| compound | symmetry | method | band gap by QSGW with the vertex [eV] | least direct gap by QSGW with the vertex [eV] |
|---|---|---|---|---|
| ZrAuTl | F-43m | QSGW with the vertex | 0.40 | 0.66 |